| compound | symmetry | case | method | relaxation volume Ω_rel of an interstitial fluorine atom [Å^3] | difference in total cell magnetic moment (with minus without one interstitial F atom) [Bohr magnetons] |
|---|---|---|---|---|---|
| tetragonal Sr₆Cu₃N₅ | #105 | interstitial F (Fᵢ) | r²SCAN | 5.8 | 0.91 |
| triclinic CaGd₄O₇ | #2 | interstitial F (Fᵢ) | r²SCAN | 0.8 | -0.88 |
| rutile TiO2 | P42/mnm | interstitial F | r²SCAN | 7.4 | 1 |
| rhombohedral PtB | #166 | interstitial F (Fᵢ) | r²SCAN | 20.2 | 0.00 |
| orthorhombic TiV₃C | #62 | interstitial F (Fᵢ) | r²SCAN | 6.7 | 0.00 |
| Sr4Zr4O11 | Pm | interstitial F | r²SCAN | 1.9 | 0.00 |
| rhombohedral Mn₃CoSi₄ | #146 | interstitial F (Fᵢ) | r²SCAN | 17.1 | 0.63 |
| tetragonal In₂AsP | #115 | interstitial F (Fᵢ) | r²SCAN+rVV10 | 2.5 | 0.00 |